First-principles data

r²SCAN gives YCrOSe2 [C2/m] a magnetic moment per atom of 0.00 μB/atom. r²SCAN gives MnFePt4Ga2 [P4/mmm] a magnetic moment per atom of 0.98 μB/atom. r²SCAN gives Ca9Ga10Nb2Si6O42 [P1] a magnetic moment per atom of 0.03 μB/atom. r2SCAN+U gives MnRhPuO6 [C2/c] a magnetic moment per atom of 0.67 μB/atom.